crystal	symmetry	case	functional	remark	directionally averaged hole effective mass (harmonic mean) [mₑ]
LaSO	Cmce, #64	uniaxial [100] strain of -1.5%	PBEsol	doubtful	0.946
Mg$_3$F$_2$Br$_4$	I4/mmm, #139	(001) in-plane biaxial strain of +1.2%	GLLB-SC	-	1.477
La2PbTiO6	R-3	+3.6% biaxial strain in the (0001) plane	PBE	doubtful	1.820
ordered Zr$_{0.25}$Ti$_{0.75}$O$_2$	P1, #1	-	r²SCAN	-	1.605
PbSrTi2O6	P4mm	on the lattice of BaSrTi2O6	PBEsol	-	1.508
Ga6AlP2As5	R3m	+2% uniaxial strain along [0001]	LDA	-	0.113
ZrPtS4	C2/m	-1.6% uniaxial strain along [001]	optB88-vdW	doubtful	0.737
Bi$_2$S$_3$	-	two-dimensional crystal	r²SCAN+D3(BJ)	-	1.442